Simulation summary

crystal  system  method  remark  change in the barrier to electrons at the gate electrode (positive when the effective work function goes up) [eV]
Mg-for-Hf substitution in a monoclinic HfO2(010) stack with TiN(001) electrodes on both sides and 7.5 extra O per nm²  site in the monoclinic-phase HfO2 film with 7 O bonds, 3.1 Å from the electrode's outermost plane at interface 1, 9.4×10¹³ cm⁻²  LAK  one site in one model; includes a wider rearrangement of the stack; only its sign was checked against measurements  0.32